First-principles data

Compound  System  Method  Al-N Wiberg bond order (bond to the leaving group)  Intrinsic atomic orbital charge on the central Al [e]  Intrinsic atomic orbital charge on the leaving N [e]
reaction intermediate for cleavage of the Al–N bond in AlF2(H2O)-NHAl(OH)2(H2O) (AlN cluster model) by HF in aqueous solution  3 further explicit waters, etchant at 1 mol/L, a path on which the metal first binds the new group; at this point: with the bond whole and a new group other than water on the metal  ωB97M-V/SMD//B3LYP-D4  0.40  1.50  -1.03
transition state for acid hydrolysis of the Al-N bond of Al(OH)2(H2O)-NH2 (an AlN cluster model) by H3O⁺ in water  3 further explicit waters, etchant at 1 mol/L, hydrolysis; at this point: Al-N breaks and H transfer  ωB97M-V/SMD//B3LYP-D4  0.12  1.57  -0.84